CsScCl<sub>3</sub> (Pm-3m) / GGA-PBEsol / bulk modulus B: 40 GPa
Hf3Zr3C2N4 (Amm2) / PET-MAD-S 1.6 (machine-learned potential) / bulk modulus B: 210 GPa
Mg<sub>6</sub>SnZnO<sub>8</sub> (C2/m) / GGA-PBE / bulk modulus B: 138 GPa
LaScO<sub>3</sub> (C2/m) / LDA / bulk modulus B: 148 GPa